Computed values

Task: estimate the RPBE//rev-vdW-DF2 result for the reaction Ni(cyclo[C(CHCH3)CHCHCHCH])* → Ni* + cyclo[C(CHCH3)CHCHCHCH]* on Ni-terminated δ-Ni2Si(100) (axes b < a < c).
Answer: forward activation barrier from the adsorbed reactant 0.91 eV

Q: What does RPBE//rev-vdW-DF2 give for the bond scission of adsorbed SiSiSi that gives Si2* and Si* on ruthenium (10-15) (remark: an adsorbate's atoms are at most weakly bonded to each other; the barrier may be too low, as DFT didn't follow the whole path)?
A: The forward activation barrier from the adsorbed reactant is 1.02 eV.

Q: What does RPBE//rev-vdW-DF2 give for the dissociation of adsorbed SiH4 into adsorbed SiH3 and H on N(CH3)2-precovered Mo(110) (4.5 N(CH3)2 per nm²) (periodic surface cell of 1.12 square nanometres) (remark: the layer rearranges into a higher form than its reference, and a lower one may exist; an adsorbed state may be short-lived; it may split as it lands)?
A: The forward activation barrier from the adsorbed reactant is 0.13 eV.

Q: What does rev-vdW-DF2 give for the reaction CH3CHCH* → CH3CCH* + H* on Si-terminated hexagonal MoSi2(10-11) (remark: this method missed its lab check)?
A: The forward activation barrier from the adsorbed reactant is 0.72 eV.

Q: What does r2SCAN+rVV10//rev-vdW-DF2 give for the surface reaction TaNF4(ads) → TaF4(ads) + N(ads) on ε-TaN(10-11) with N termination (remark: the same calculation in rev-vdW-DF2 missed its lab check; the saddle has no imaginary mode on a rigid slab; the barrier may be too low, as DFT didn't follow the whole path)?
A: The forward activation barrier from the adsorbed reactant is 1.50 eV.

Task: estimate the r2SCAN+rVV10//rev-vdW-DF2 result for TiF3_ad → TiF2_ad + F_ad on Al-terminated γ-TiAl (110) (remark: the same calculation in rev-vdW-DF2 missed its lab check; the energy of spin polarization is rev-vdW-DF2's; the slab's lower magnetic state isn't used).
Answer: forward activation barrier from the adsorbed reactant 0.88 eV

Task: estimate the r2SCAN+rVV10//rev-vdW-DF2 result for the bond scission of adsorbed SiHCl3 that gives SiHCl2* and Cl* on copper (111) (remark: the same calculation in rev-vdW-DF2 missed its lab check).
Answer: forward activation barrier from the adsorbed reactant 0.66 eV and TS energy vs. gas-phase reactant 0.16 eV

Q: What does RPBE//rev-vdW-DF2 give for the bond scission of adsorbed CH2CC that gives CHCC* and H* on iridium (211)?
A: The forward activation barrier from the adsorbed reactant is 1.21 eV.

Q: What does optB88-vdW//rev-vdW-DF2 give for the dissociation of adsorbed TiHNCl into adsorbed TiNCl and H on the N/Ti-terminated TiN(100) surface (remark: the same calculation in rev-vdW-DF2 missed its lab check)?
A: The forward activation barrier from the adsorbed reactant is 1.70 eV.

Task: estimate the optB88-vdW//rev-vdW-DF2 result for the dissociation of adsorbed CH3CH(CH3)NC(CH3)NC(CH3)CH3 into adsorbed CH3CH(CH3)NC(CH3)NC(CH2)CH3 and H on the Co/Si-terminated CoSi(100) surface (remark: the same calculation in rev-vdW-DF2 missed its lab check).
Answer: forward activation barrier from the adsorbed reactant 0.39 eV and TS energy vs. gas-phase reactant -2.37 eV

Q: What does RPBE//rev-vdW-DF2 give for the elementary step CHNH2* → NH2* + CH* on the Ru/Si-terminated (110) surface of RuSi in the CsCl structure type?
A: The forward activation barrier from the adsorbed reactant is 1.56 eV.

Q: What does optB88-vdW//rev-vdW-DF2 give for the reaction TiCpCl2* → TiCpCl* + Cl* on Si-terminated C49-TiSi2(021) (axes a < c < b) (remark: the same calculation in rev-vdW-DF2 missed its lab check; the surface itself rearranges; a much lower path may exist)?
A: The forward activation barrier from the adsorbed reactant is 1.13 eV.

Task: estimate the optB88-vdW//rev-vdW-DF2 result for the reaction SiCl2I2* → SiCl2I* + I* on Si-terminated NiSi2(111) (remark: the same calculation in rev-vdW-DF2 missed its lab check).
Answer: forward activation barrier from the adsorbed reactant 0.37 eV and TS energy vs. gas-phase reactant -0.36 eV

Task: estimate the RPBE//rev-vdW-DF2 result for the reaction Al(iPr-amd)Cl* → AlCl* + iPr-amd* on Al/Ni-terminated NiAl(110) (iPr-amd: N,N'-diisopropylacetamidinate) (remark: the saddle has no imaginary mode on a rigid slab; DFT didn't follow the whole path).
Answer: forward activation barrier from the adsorbed reactant 1.71 eV

Q: What does r2SCAN+rVV10//rev-vdW-DF2 give for Al(C2H5)2* → Al(C2H5)* + C2H5* on Al/Ir-terminated IrAl(110) (remark: the same calculation in rev-vdW-DF2 missed its lab check)?
A: The forward activation barrier from the adsorbed reactant is 0.45 eV.

Q: What does r2SCAN+rVV10//rev-vdW-DF2 give for O–Si bond scission of SiO* to O* + Si* over Rh(211) (remark: the same calculation in rev-vdW-DF2 missed its lab check; the slab's lower magnetic state isn't used)?
A: The forward activation barrier from the adsorbed reactant is 1.58 eV and the TS energy vs. gas-phase reactant is -3.03 eV.